Task: estimate the r2SCAN+rVV10 result for Sn3Ge2Se10 (P-3m1) (remark: doubtful: it relaxed to a cell whose proportions differ from the given one's by over 8%; without LO-TO splitting).
Answer: highest-frequency Γ mode without LO–TO splitting 285 cm-1

Task: estimate the r²SCAN result for YSc2AlN4 (Pm, no. 6).
Answer: atomic volume 13.7 Å³/atom

Task: estimate the HSE06 result for Be3Zn2SeTe4 (R3m, no. 160) (ε_[11-20] = -1.5%, uniaxial).
Answer: theoretical energy gap 2.12 eV

Experiment gives CaF2 (Fm-3m) a bulk modulus of 84.1 GPa (single crystal, 298 K, from single-crystal elastic constants).
Q: What does PBEsol give for CaF2 (Fm-3m)?
A: The K_0 is 88 GPa.

Q: What does r²SCAN give for Ti3GaB4 (Pmmm, no. 47)?
A: The mass per unit volume is 5.239 g/cm^3, the mean nearest-neighbor separation is 2.039 angstrom, the lattice parameter a is 3.029 angstrom, the b is 3.301 angstrom, the c-axis lattice parameter is 8.134 angstrom and the average Ga-site bond length (2 nearest neighbors) is 2.315 angstrom.

Task: estimate the r²SCAN result for Zr4GaSi (I422, no. 97).
Answer: heat of formation -0.69 eV/atom

Q: What does HSE06 give for AlB2As3 (Cm, no. 8)?
A: The theoretical energy gap is 0.89 eV.

Task: estimate the optPBE-vdW result for La4SeO3 (Pm-3m, no. 221).
Answer: isotropic aggregate V_P 4.961 km s⁻¹, v_t (polycrystal) 2.779 km s⁻¹ and Θ_D (elastic) 334.7 K

Q: What does HSE06 give for Mo2Ru (P-3m1, no. 164)?
A: The theoretical energy gap is 0.00 eV.

Task: estimate the PBEsol result for MgRuNi2C (P4/mmm, no. 123).
Answer: elastic stiffness constant C33 515.3 GPa, elastic stiffness constant C44 95.47 GPa, polycrystalline Poisson's ratio ν (Hill average) 0.283, isotropic aggregate V_P 6.912 km s⁻¹, v_t (polycrystal) 3.805 km s⁻¹ and Θ_D (elastic) 560.8 K

Task: estimate the HSE06 result for PbCdSnTe3 (P3m1, no. 156).
Answer: elastic stiffness constant C44 12.86 GPa, polycrystalline Poisson's ratio ν (Hill average) 0.346, isotropic aggregate V_P 2.962 km s⁻¹, v_t (polycrystal) 1.436 km s⁻¹ and Θ_D (elastic) 152.1 K

Q: What does PBEsol give for NaBSiS4 (I-4, no. 82)?
A: The theoretical E_g (direct) is 3.486 eV.

Task: estimate the GAM result for ordered AlP0.4Sb0.6 (R3m, no. 160).
Answer: heat of formation 0.33 eV/atom

Q: What does PBEsol give for ScAg5Si (P4/mmm, no. 123)?
A: The K_0 is 102 GPa.

Task: estimate the EAM (force field) result for Ni7Au (Fm-3m, no. 225) (remark: without LO-TO splitting).
Answer: highest-frequency Γ mode without LO–TO splitting 290 cm-1

Q: What does AM05 give for K5AgO2Te (P4/mmm, no. 123)?
A: The atomic volume is 30.2 Å³/atom.